DFT results

Formula  Method  Remark  Transition-state energy relative to the separately adsorbed reactants [eV]
the reaction CHCH(O)CHC* + O* → CCHCH(C)O* + OH* on Ru(0001)  r2SCAN+rVV10//rev-vdW-DF2  the same calculation in rev-vdW-DF2 missed its lab check  1.72